DFT results

Formula, Space group, System, Method, Remark, Result, expt.
orthorhombic InWO₄, Cmmm, "(111) face, O-terminated, with O and InW beneath, from the bulk band edges", r2SCAN+U, -, electron affinity 3.63 eV, -
Nb0.25Mn0.75Rh, Pm-3m, random alloy, r²SCAN, -, volume 14.6 Å³ per atom, -
cubic Y₂O₃, Ia-3, "diffusion of Y-site In via Y vacancies, bixbyite, triply negative", r²SCAN, -, migration barrier (in all three dimensions) 2.38 eV; top of the highest hop in which the guest moves 2.21 eV, -
tetragonal AgCuIn₂Te₄, I-4, "(110) face, CuInTe₂-terminated, with Te beneath, from the bulk band edges", HSE, -, electron affinity 4.36 eV, -
tetragonal Ag₂HgI₄, P-42m, "Na_Hg center, in equilibrium with the phases into which the crystal would decompose", r2SCAN+rVV10 with HSE06 band edges, further charges may be stable, formation energy with Fermi level in mid gap 0.65 eV, -
LiAsSe2, Cc, "Se vacancy, site 4a at 0.01 0.26 0.52, in the growth that favours it most", r2SCAN with HSE06 band edges, further charges may be stable, formation energy with Fermi level in mid gap 0.96 eV, -
simmonsite Na₂LiAlF₆, -, "(010) face, F-terminated, with F beneath", r²SCAN, -, outer atoms move out from slab middle (F) -0.12 Å, -
α-Sn, Fd-3m, "(110) surface, ending in Sn over Sn", r²SCAN, -, work function 4.41 eV, "Sn (A5, I41/amd): work function 4.31 eV (photoelectric)"